Computed values

r²SCAN+U gives delafossite AgFeO2 (R-3m) a noncollinear (NCL) energy gain ΔE vs. the lowest collinear (CL) state of 0.0 meV per magnetic atom, a frozen-geometry noncollinear (NCL) energy gain of 0.0 meV per magnetic atom, an energy lowering from the most stable planar or collinear to a non-coplanar spin structure of 0.0 meV per magnetic atom, an energy gain ΔE of the lowest spin order identified, collinear or noncollinear, vs. the candidate's own order of 0.0 meV per magnetic atom, a resultant moment per magnetic site with spin orientations relaxed of 0.00 μ_B and a magnetisation with non-collinear order allowed of 0.00 T.

r²SCAN+U gives hexagonal FeInO3 (P63/mmc) a noncollinear (NCL) energy gain ΔE vs. the lowest collinear (CL) state of 12.1 meV per magnetic atom, a frozen-geometry noncollinear (NCL) energy gain of 16.2 meV per magnetic atom, an energy lowering from the most stable planar or collinear to a non-coplanar spin structure of 0.0 meV per magnetic atom, an energy gain ΔE of the lowest spin order identified, collinear or noncollinear, vs. the candidate's own order of 12.1 meV per magnetic atom, an angle between the closest noncollinear magnetic moments of 120 ° and a resultant moment per magnetic site with spin orientations relaxed of 0.00 μ_B.